Calculated properties

tantalum carbide [Fm-3m], vacancy-mediated Sb diffusion, on Ta's site, paired with a vacancy of Ta / optB86b-vdW on r2SCAN geometries (remark: not checked against measurements) / binding energy of the solute–vacancy pair (positive values mean binding) 0.10 eV
vanadium aluminum carbide [P6_3/mmc], vacancy-mediated Ga diffusion, on Al's site, paired with a vacancy of Al / RPBE on r2SCAN geometries (remark: not checked against measurements) / binding energy of the solute–vacancy pair (positive values mean binding) 0.07 eV
MoP [P-6m2], Ge migration by the vacancy mechanism, on P's site, paired with a vacancy of P / optB86b-vdW on r2SCAN geometries (remark: not checked against measurements) / binding energy of the solute–vacancy pair (positive values mean binding) 0.01 eV
RuAl [Pm-3m], Ge migration by the vacancy mechanism, starting from Ge on Ru's site and a vacancy of Ru, whose lowest pair has Ge moved to Al's site / PBEsol on r2SCAN geometries (remark: not checked against measurements; the host rearranges differently round the pair and the lone vacancy) / binding energy of the solute–vacancy pair (positive values mean binding) 0.60 eV
divanadium nitride [P-31m], vacancy-mediated Zr diffusion, on V's site, paired with a vacancy of V / PBEsol on r2SCAN geometries (remark: not checked against measurements) / binding energy of the solute–vacancy pair (positive values mean binding) 0.31 eV
Nb4N3 [I4/mmm], vacancy-mediated Os diffusion, on Nb's site, paired with a vacancy of Nb / DFT-r2SCAN (remark: not checked against measurements) / binding energy of the solute–vacancy pair (positive values mean binding) 0.24 eV
hafnium nitride [Fm-3m], vacancy-mediated In diffusion, on N's site, paired with a vacancy of N / DFT-r2SCAN (remark: not checked against measurements) / binding energy of the solute–vacancy pair (positive values mean binding) 0.32 eV
tantalum disilicide [P6_222], vacancy-mediated Cr diffusion, on Ta's site, paired with a vacancy of Ta / optB86b-vdW on r2SCAN geometries (remark: not checked against measurements) / binding energy of the solute–vacancy pair (positive values mean binding) 0.24 eV
niobium disilicide [P6_222], vacancy-mediated Al diffusion, on Si's site, paired with a vacancy of Si / DFT-r2SCAN (remark: not checked against measurements) / binding energy of the solute–vacancy pair (positive values mean binding) -0.02 eV
rhodium aluminide [Pm-3m], vacancy-mediated W diffusion, on Al's site, paired with a vacancy of Al / RPBE on r2SCAN geometries (remark: not checked against measurements) / binding energy of the solute–vacancy pair (positive values mean binding) 0.23 eV
tungsten carbide [P-6m2], vacancy-mediated Fe diffusion, on W's site, paired with a vacancy of W / PBEsol on r2SCAN geometries (remark: not checked against measurements) / binding energy of the solute–vacancy pair (positive values mean binding) 0.03 eV
niobium diboride [P6/mmm], vacancy-mediated La diffusion, on Nb's site, paired with a vacancy of Nb / RPBE on r2SCAN geometries (remark: not checked against measurements) / binding energy of the solute–vacancy pair (positive values mean binding) 0.02 eV
tantalum nitride [P-62m], vacancy-mediated W diffusion, on Ta's site, paired with a vacancy of Ta / RPBE on r2SCAN geometries (remark: not checked against measurements; may not be converged with the cell's size) / binding energy of the solute–vacancy pair (positive values mean binding) 0.40 eV
RuTi [Pm-3m], vacancy-mediated Cr diffusion, on Ru's site, paired with a vacancy of Ru / DFT-r2SCAN (remark: not checked against measurements) / binding energy of the solute–vacancy pair (positive values mean binding) -0.11 eV
ScAl [Pm-3m], Ag migration by the vacancy mechanism, on Sc's site, paired with a vacancy of Sc / optB86b-vdW on r2SCAN geometries (remark: not checked against measurements) / binding energy of the solute–vacancy pair (positive values mean binding) 0.08 eV
titanium silicon carbide [P6_3/mmc], vacancy-mediated Pt diffusion, on Si's site, paired with a vacancy of Si / optB86b-vdW on r2SCAN geometries (remark: not checked against measurements) / binding energy of the solute–vacancy pair (positive values mean binding) -0.01 eV